Computed values

Q: What does r2SCAN with HSE06's shift give for a-S66Ge19As15 (remark: a learned potential made the glass; this method failed a lab check: Tauc gap, between like materials)?
A: The computed optical gap E_opt from Tauc extrapolation is 2.56 eV.

Task: estimate the r2SCAN with HSE06's shift result for amorphous Y2O3-doped ZrO2 (22 mol% Y2O3) (remark: a learned potential made the glass).
Answer: computed optical gap E_opt from Tauc extrapolation 5.15 eV and refractive index n at λ = 633 nm 2.146